First-principles data

Crystal & Symmetry & Case & Theory & Remark & Result \\
\hline
Ba$_{2}$SeS & P4/mmm & +3.6% biaxial strain in the (001) plane, other dimensions held & MACE-MPA-0+D3(BJ) (machine-learned potential) & without LO-TO splitting & highest Γ-point phonon frequency 150 cm-1 \\
BaSnO3 & Imma & started as Imma & DFT (PBEsol) & - & heat of formation -2.30 eV/atom \\